Computed values

With r2SCAN, we obtain for In2IrLa8 in C2/m a width of the hyperbolic frequency range of 0.00 eV and an average imaginary part of the interband relative permittivity (800–2500 nm) of 44.

With r2SCAN, we obtain for Hf4GePN2 in P-6m2 a width of the hyperbolic frequency range of 0.00 eV and an average imaginary part of the interband relative permittivity (800–2500 nm) of 36.

With r2SCAN, we obtain for TiN (titanium nitride) in R3m a width of the hyperbolic frequency range of 0.00 eV and an average imaginary part of the interband relative permittivity (800–2500 nm) of 39.

With r2SCAN, we obtain for ordered Mg0.5Zn1.5Pd in C2/c a width of the hyperbolic frequency range of 0.00 eV and an average imaginary part of the interband relative permittivity (800–2500 nm) of 43.

With r2SCAN, we obtain for Al8Cu4Nd in I4/mmm a width of the hyperbolic frequency range of 0.00 eV and an average imaginary part of the interband relative permittivity (800–2500 nm) of 57.

With r2SCAN, we obtain for Mg2Rh3Zr in P-3m1 a width of the hyperbolic frequency range of 0.00 eV and an average imaginary part of the interband relative permittivity (800–2500 nm) of 41.

With r2SCAN, we obtain for InLa2Zn7 in P-4m2 a width of the hyperbolic frequency range of 0.00 eV and an average imaginary part of the interband relative permittivity (800–2500 nm) of 32.

With r2SCAN, we obtain for AgZnZr in C2/m a width of the hyperbolic frequency range of 0.00 eV and an average imaginary part of the interband relative permittivity (800–2500 nm) of 35.